Formula; Space group; System; Functional; Result
Co3AgCuIn; P-6m2; at 2.5 GPa; WC; "density of states within about 0.2 eV of the Fermi level 1.368 states/eV per atom; spin polarisation near the Fermi level -70.40 %; largest spin moment on one atom 1.577 μB"
FeTaP2I2; P-6m2, No. 187; -0.8% biaxial strain in the (0001) plane; PBE+D3(BJ); "density of states within about 0.2 eV of the Fermi level 0.574 states/eV per atom; spin polarisation near the Fermi level -28.76 %; largest spin moment on one atom 1.259 μB; mean in-plane stress, positive in tension -1.358 GPa"